DFT results

At the HSE level, BaTiTa2O8 (space group P-3m1) shows a calculated band gap of 4.65 eV.

According to GGA-PBEsol, Sb2Al3As5 (space group I-4m2) (under 3 GPa pressure) has a volume of 24.7 Å³/atom.

At the r²SCAN level, Ba2TiMnO6 (space group Fm-3m) (remark: not the ground state; doubtful) shows a mean electron mass of 0.43 m_e.

According to r²SCAN+D3(BJ)-ATM, CsSrH2F (space group P4/mmm) has a volume of 22.1 Å³/atom.

According to r²SCAN, CdHg5S2Se4 (space group P1) (-1% equibiaxial strain in (001)) has a lowest optical phonon at the zone centre (negative if imaginary) of 18.32 cm⁻¹.

At the GGA-PBEsol level, CaMg2H6 (space group P4/mmm) shows a hole mass (harmonic mean over directions) of 0.530 m_e, a shear modulus (Hill average) of 24.23 GPa, a Young's modulus (Hill average) of 61.62 GPa, an elastic constant C11 of 88.35 GPa and an elastic constant C12 of 7.60 GPa.

According to r²SCAN+D3(BJ), SrCu2O4 (space group I4_1/a) has a calculated smallest direct gap of 1.062 eV.

At the r²SCAN level, Hf2TaVC4 (space group I4/mmm) (with the lattice vectors of Hf2TaNbC4) shows a mean distance to the nearest neighbour of 2.264 Å and a mean distance from the V site to its 6 nearest neighbours of 2.281 Å.

According to optB88-vdW, InAl3P2Sb2 (space group R3m) has a bulk modulus of 57 GPa.

At the PET-OMat-S (machine-learned potential) level, Al2Ni3In (space group R-3m) (remark: without LO-TO splitting) shows a top optical phonon of 376 cm-1.

At the HSE level, K2LaBiTe4 (space group P2/m) shows a calculated smallest direct gap of 2.203 eV.

According to HSE, Mg3Co2Cu (space group Cmmm) has a lowest optical phonon at the zone centre (negative if imaginary) of 93.39 cm⁻¹.